Simulation summary

formula & case & theory & Wiberg bond index (WBI) for Hf–O(carboxyl) & smallest WBI between Hf and coordinated OH⁻ & highest Wiberg bond index (WBI) between Hf and a hydroxide ligand & minimum Hf–water Wiberg bond order & maximum Hf–OH₂ Wiberg bond index \\
\hline
aqueous [Hf(C4H2O4)(OH)2(H2O)5] & dodecahedral, singlet, ligand bound by 1 carboxyl O; ligand, in any protonation state: maleate & ωB97M-V/SMD//B3LYP-D4 with no outer waters & 0.49 & 0.77 & 0.80 & 0.27 & 0.35 \\